Computed values

| Formula | Space group | Theory | Relative energy E_rel vs. the AlB₂-type polymorph [meV per atom] |
|---|---|---|---|
| YGe2 | I4/mmm | PET-OMAD-S (machine-learned potential) | 115.3 |